Calculated properties

Task: estimate the HSE06 result for a Si dangling bond (backed by three Si, a model of the Pb1 centre) with added Br near the interface of SiO$_{2}$ on (001) silicon (0.7 Å into the Si from interface 2) (remark: one site in one model).
Answer: net spin moment of the cell at charge 0 0.00 μB, nearest-neighbour distance of the Br atom (Br–Si), q = 0 2.224 Å and IAO-based partial atomic charge on Br at total charge 0 -0.18 e

Q: What does HSE06 give for N_O+F near the a-SiO$_{2}$/a-InGaZnO$_{4}$ interface (model 2) (6.4 Å into the amorphous InGaZnO4 from interface 1) (remark: one site in one model; its depth differs with its charge)?
A: The net spin moment of the cell at charge -1 is 1 μB and the largest Hirshfeld atomic magnetic moment, on N, in charge state -1 is 0.76 μB.

Q: What does HSE06 give for a Si dangling bond back-bonded to three N atoms near the interface of Si$_{3}$N$_{4}$ on the polar faces of Al$_{0.25}$Ga$_{0.75}$N (5.1 Å into the amorphous Si3N4 from interface 2, the N face, (000-1), of Al0.25Ga0.75N against Si3N4) (remark: one site in one model)?
A: The net spin moment of the cell at charge -1 is 0.00 μB, the nearest-neighbour distance of the Si atom (Si–N), q = -1 is 1.768 Å and the IAO-based partial atomic charge on Si at total charge -1 is 0.68 e.

Task: estimate the HSE06 result for B_Si at a Si dangling-bond site backed by three O atoms near the SiO$_{2}$/4H-SiC{0001} interface (4.6 Å into the amorphous SiO2 from interface 1, the Si face, (0001), of 4H-SiC against SiO2) (remark: one site in one model).
Answer: net spin moment of the cell at charge 0 0.00 μB, nearest-neighbour distance of the B atom (B–O), q = 0 1.344 Å and IAO-based partial atomic charge on B at total charge 0 0.71 e

Q: What does HSE06 give for Rh on W's site in free-standing monolayer 2H-WS2 (remark: such sites, shapes and spins missed their lab check)?
A: The M$_{tot}$ (spin only, q = 0) is 1 μB, the shortest Rh–S bond length, charge state 0 is 2.27 Å, the Rh Bader charge, charge state 0 is 0.31 e, the M$_{tot}$ (spin only, q = -1) is 0.0 μB, the shortest Rh–S bond length, charge state -1 is 2.28 Å and the Rh Bader charge, charge state -1 is 0.31 e.

Q: What does HSE06 give for an O vacancy with added 2 H near the interface of amorphous HfO2 on amorphous In2O3 (1.3 Å into the amorphous In2O3 from interface 1) (remark: one site in one model; the passivant doesn't stay bonded at the defect)?
A: The net spin moment of the cell at charge +4 is 0.00 μB.

Q: What does r²SCAN give for silver interstitial in amorphous hydrogenated silicon, 10 at.% hydrogen (charge -1, mean over cells' lowest sites) (remark: a learned potential made the glass)?
A: The M$_{tot}$ is 0 μB.

Task: estimate the HSE06 result for an O vacancy near the interface of Al2O3 on GaN(0001) (3.6 Å into the amorphous Al2O3 from interface 1, the Ga face, (0001), of GaN against Al2O3, at a site bonded to 3 Al) (remark: one site in one model).
Answer: net spin moment of the cell at charge 0 0.00 μB and d(Al–Al), shortest across the vacancy in the 0 charge state 2.92 Å

Q: What does HSE06 give for oxygen vacancy near the a-HfO$_{2}$/a-InGa$_{3}$Zn$_{2}$O$_{8}$ interface (1.0 Å into the amorphous HfO2 from interface 1, at a site bonded to 3 Hf) (remark: one site in one model)?
A: The net spin moment of the cell at charge +2 is 0.00 μB and the d(Hf–Hf), shortest across the vacancy in the +2 charge state is 3.58 Å.

Q: What does HSE06 give for oxygen vacancy near the a-Al$_{2}$O$_{3}$/a-InGaZn$_{4}$O$_{7}$ interface (1.3 Å into the amorphous Al2O3 from interface 2, at a site bonded to 2 Al + 1 In) (remark: one site in one model)?
A: The net spin moment of the cell at charge +2 is 0.00 μB and the d(Al–Al), shortest across the vacancy in the +2 charge state is 4.13 Å.

Task: estimate the HSE06 result for C on O's site with added F near the interface of amorphous Al2O3 on amorphous InGaZnO4 (6.3 Å into the amorphous InGaZnO4 from interface 2) (remark: one site in one model).
Answer: net spin moment of the cell at charge +4 1 μB and largest Hirshfeld atomic magnetic moment, on C, in charge state +4 0.53 μB

Q: What does HSE06-D3(BJ) on r2SCAN+rVV10 geometries give for a single P atom on freestanding pristine 1L h-BN (at the transition state for passing through) (remark: bonds of the sheet break open; the guest pulls one of the sheet's atoms from its place)?
A: The net spin magnetisation is 1 μB and the calculated gap between the highest occupied and lowest unoccupied states at Γ for a sheet supercell of 72 atoms is 1.77 eV.

Task: estimate the HSE06 result for Na adatom on a freestanding 2H-MoS$_{2}$ monolayer (remark: such sites, shapes and spins missed their lab check).
Answer: M$_{tot}$ (spin only, q = +1) 0.0 μB, shortest Na–S bond length, charge state +1 2.84 Å, Na atom height h relative to the outer atomic plane of the sheet at charge +1 2.17 Å and Na Bader charge, charge state +1 0.92 e

Q: What does HSE06 give for Ta substituting for W in free-standing monolayer 2H-WTe$_{2}$ (remark: such sites, shapes and spins missed their lab check)?
A: The M$_{tot}$ (spin only, q = -1) is 0.0 μB, the shortest Ta–Te bond length, charge state -1 is 2.76 Å and the Ta Bader charge, charge state -1 is 1.31 e.

Q: What does HSE06 give for a vacancy of Se beside a vacancy of Se in the same plane in free-standing monolayer 2H-MoSe2 (remark: the spin is unsure; such sites, shapes and spins missed their lab check)?
A: The M$_{tot}$ (spin only, q = -2) is 2 μB.

Q: What does HSE06 give for a near-interface Si dangling bond with two Si and one Ge back-bonds in the HfO$_{2}$/SiO$_{2}$/Si-strained Si$_{0.75}$Ge$_{0.25}$(001) stack (0.5 Å into the Si0.75Ge0.25 from interface 1, the upper (001) face of Si0.75Ge0.25 against SiO2) (remark: one site in one model)?
A: The net spin moment of the cell at charge +1 is 0.00 μB, the nearest-neighbour distance of the Si atom (Si–Ge), q = +1 is 2.334 Å and the IAO-based partial atomic charge on Si at total charge +1 is 0.16 e.